DFT results

CoFeSi(010) surface (Pnma), t_film = 3.7 Å / vdW-DF2 / electron work function: 5.0 eV
MnZr₂Hf₃(100) surface (Cmmm), t_film = 4.9 Å / PBEsol / electron work function: 3.8 eV
VLaN₂(101̄0) surface (P3₁21), t_film = 11.2 Å / HSE06 (remark: doubtful) / electron work function: 3.0 eV
Hf2GaN (P63/mmc), (10-10) surface, 11.0 Å film / HSE12 / electron work function: 3.9 eV